DFT results

We ran r2SCAN+rVV10 on threefold-coordinated Si atom bonded to two Si and one O, close to the HfSiO4/Si(001) interface (0.6 Å into the Si from interface 2, the lower (001) face of Si against HfSiO4, total charge 0, reaction: Si• + H2 → Si-H + H) (remark: one path at one site in one model; the same calculation in HSE06 missed its lab check) and found that its reaction energy from separated reactants to separated products is 1.14 eV. We ran r2SCAN+rVV10 on an N dangling bond (backed by two Al and one Ga) near the interface of Si3N4 on the polar faces of Al0.25Ga0.75N (0.8 Å into the Al0.25Ga0.75N from interface 2, the N face, (000-1), of Al0.25Ga0.75N against Si3N4, total charge 0, reaction: N• + H2 → N-H + H) (remark: one path at one site in one model; not checked against measurements) and found that its reaction energy from separated reactants to separated products is -0.11 eV. When a Si dangling bond (backed by two Si and one Ge, a centre of the Pb family) near the interface of SiO2/Si0.75Ge0.25(001) interface with the Si0.75Ge0.25 strained to Si (0.9 Å into the Si0.75Ge0.25 from interface 1, total charge 0, reaction: Si• + HF → Si-F + H) is calculated with RPBE (remark: one path at one site in one model; not checked against measurements), the reaction energy from separated reactants to separated products is 0.56 eV. We ran LC-ωPBE on a N3≡Ga• dangling bond near the SiO2/Al0.25Ga0.75N polar-face interfaces (0.6 Å into the Al0.25Ga0.75N from interface 1, the metal face, (0001), of Al0.25Ga0.75N against SiO2, total charge 0, reaction: Ga• + HCl → Ga-Cl + H) (remark: one path at one site in one model; not checked against measurements) and found that its reaction energy from separated reactants to separated products is -0.08 eV. We ran LC-ωPBE on a threefold-coordinated In atom (two As neighbors, one O neighbor, one dangling bond) near the Al2O3/In-terminated InAs(001) interface (0.7 Å into the InAs from interface 2, the lower cation-terminated (001) face of InAs against Al2O3, total charge 0, reaction: In• + HF → In-F + H) (remark: one path at one site in one model; not checked against measurements) and found that its reaction energy from separated reactants to separated products is 0.67 eV. When a Ge dangling bond (backed by three Ge) near the interface of Al2O3 on Ge(001) (0.6 Å into the Ge from interface 2, the lower (001) face of Ge against Al2O3, total charge 0, reaction: Ge• + HCl → Ge-Cl + H) is calculated with HISS (remark: one path at one site in one model; not checked against measurements), the reaction energy from separated reactants to separated products is 1.83 eV. We ran LC-ωPBE on a Ge dangling bond (backed by two Ge and one Si) near the interface of SiO2 on relaxed Si0.25Ge0.75(001) (0.5 Å into the Si0.25Ge0.75 from interface 2, total charge 0, reaction: Ge• + H2 → Ge-H + H) (remark: one path at one site in one model; the same calculation in HSE06 missed its lab check) and found that its reaction energy from separated reactants to separated products is 1.10 eV.